Computed values

Sr3ScTa2O9 in P-3m1
functional: r²SCAN
modulus of rigidity: 95.4 GPa
modulus of elasticity in tension: 243 GPa
Poisson coefficient: 0.27
ρ_calc: 6.82 g/cm³
bulk modulus: 177 GPa
universal anisotropy index A^U: 0.33

Sm3CoAlS7 in P63
functional: r²SCAN
formation enthalpy: -1.9 eV atom⁻¹

Rh5PdGa6 in Immm
functional: r²SCAN
plasma energy: 4.76 eV
rms band velocity at the Fermi level: 4.99 ×10⁵ m/s
product of resistivity and mean free path: 13.6 ×10⁻¹⁶ Ω m²
lowest Drude plasma frequency: 4.53 eV
largest principal plasma frequency: 5.06 eV
electrical resistivity times electron mean free path (ρ·λ) for transport along the best axis: 10.6 ×10⁻¹⁶ Ω m²

Cs2CdThO4 in P2/m
functional: r2SCAN shifted to the HSE06 gap
refractive index (589 nm, nearly ⊥ ab plane): 1.95
index of refraction at 589 nm along a principal axis tilted 6° from a: 2.01
nb(589 nm): 2.03

LaIr2Al5 in Immm
functional: r²SCAN
CIE L*: 77
a* value: 1
CIELAB b*: 0.00
C* (CIELAB color): 1

LaIrSi2 in Cmcm
functional: r²SCAN
unscreened free-electron (Drude) plasma energy: 4.65 eV
lowest principal unscreened plasma frequency: 2.57 eV
energy of the lowest-lying plasmon: 15.71 eV
absorptance averaged over the solar spectrum in the opaque limit: 44 %
visible light transmission (VLT) through a 10 nm film: 33 %
width of the hyperbolic frequency range: 0.00 eV

Ca2RhZn3 in R-3m
functional: r²SCAN
absorption cross section per unit volume of a small sphere in water from 400 to 700 nm: 24 μm²/μm³
absorption cross section per unit volume of a small sphere in water from 700 to 1350 nm: 4.9 μm²/μm³

Ti2NiGa in P4/mmm
functional: r²SCAN
plasma energy: 3.82 eV
rms band velocity at the Fermi level: 3.94 ×10⁵ m/s
product of resistivity and mean free path: 14.3 ×10⁻¹⁶ Ω m²
lowest Drude plasma frequency: 2.63 eV
largest principal plasma frequency: 4.29 eV
electrical resistivity times electron mean free path (ρ·λ) for transport along the best axis: 10.9 ×10⁻¹⁶ Ω m²

HfSb in P63/mmc
functional: r²SCAN
mean atomic volume: 25 Å³ per atom

IrPt6Zn in C2/m
functional: r²SCAN
net magnetization: 0.075 T
spin polarization of the density of states at the Fermi level: 6 %

Ba3VBS7 in Pnma
functional: r2SCAN+rVV10
mean atomic volume: 26 Å³ per atom

Pd6PtAg5 in Immm
functional: r²SCAN
ε1 at 633 nm: -9.0
imaginary part of the dielectric constant at a wavelength of 633 nm: 16

ScPd2Zn10 in Fmmm
functional: r²SCAN
wavelength of the reflectance dip: 510 nm
reflectance at the dip minimum: 55 %

ScPt2Si in Cmcm
functional: r²SCAN
reflectivity (450 nm): 53 %
reflectivity (550 nm): 50 %
reflectivity (633 nm): 47 %
reflectivity (650 nm): 46 %

Ca6Ge2O in P21/c
functional: r²SCAN
elastic tensor component C46: 0.5 GPa

PbNi(SeO3)2 in Cmc21
functional: r2SCAN+U
elastic tensor component C44: 14.0 GPa
elastic tensor component C55: 20.6 GPa
elastic tensor component C66: 42.1 GPa

half-Heusler TiIrSb
functional: r²SCAN
formation enthalpy: -0.9 eV atom⁻¹

GdBi2O4Cl in P4/mmm
functional: r2SCAN shifted to the HSE06 gap
n(0): 2.20
electronic dielectric constant: 4.84
RI at 589 nm: 2.27
zero-frequency electronic birefringence Δn(0): 0.089
Δn at 589 nm: 0.088
direct-transition absorption onset at α = 1 × 10⁴ cm⁻¹: 3.18 eV

SrCuSn3 in Cmcm
functional: r²SCAN
size of the Cu NMR quadrupolar coupling CQ: 10.1 MHz
highest zero-field quadrupole resonance frequency of the Cu nuclei: 5.06 MHz

Nb2Se3 in P21/m
functional: r²SCAN
reflectivity (450 nm): 38 %
reflectivity (550 nm): 38 %
reflectivity (633 nm): 39 %
reflectivity (650 nm): 39 %

Tl3Cu2CrF9 in C2/m
functional: r2SCAN+U
net magnetization: 0.21 T
spin polarization of the density of states at the Fermi level: -100 %

FrZn2F6 in P-31m
functional: r²SCAN
Zn 3d partial density of states at the Fermi level per eV per Zn atom: 0.63
F 2p partial density of states at the Fermi level per eV per F atom: 0.50

V2CrGa2 in C2/m
functional: r²SCAN
largest sphere-integrated spin magnetisation: 2.60 μ_B

Sr2PtO4 in I41/acd
functional: r²SCAN
electron DOS effective mass: 4.3 m_e
effective DOS Nc (T = 300 K): 2.3e+20 cm⁻³
E_CB2 − E_CB1: 0.00 eV
hole mass: 2.1 m_e
hole density-of-states effective mass: 5.9 m_e
effective density of states in the valence band at 300 K: 3.6e+20 cm⁻³

Al9Si2O16(BO3) in Cm
functional: r²SCAN
formation enthalpy: -3.2 eV atom⁻¹

Mg5WRh6 in Immm
functional: r²SCAN
Vzz at the W nucleus: 1.73 ×10²¹ V/m²
W quadrupolar asymmetry parameter ηQ: 0.18

Zr5CuZn4 in P4/mmm
functional: r²SCAN
bulk modulus: 116 GPa

Li2PaCoH8 in P2/m
functional: r²SCAN
m(Pa): 0.97 μ_B
m(Co): 0.52 μ_B

PdRe2O8 in P-3
functional: r2SCAN+rVV10
magnitude of the spin contribution to the palladium magnetic moment in the presence of SOC: 1.28 μ_B
net spin moment with SOC: 1.99 μB per formula unit

Hg2GeO4 in Fddd
functional: r2SCAN + SOC
r²SCAN energy gap with spin-orbit interaction: 1.57 eV

ScSe in P-6m2
functional: r²SCAN
absorption cross section per unit volume of a small sphere in water from 400 to 700 nm: 14 μm²/μm³
absorption cross section per unit volume of a small sphere in water from 700 to 1350 nm: 4.8 μm²/μm³

VAlB4 in Immm
functional: r²SCAN
formation enthalpy: -0.4 eV atom⁻¹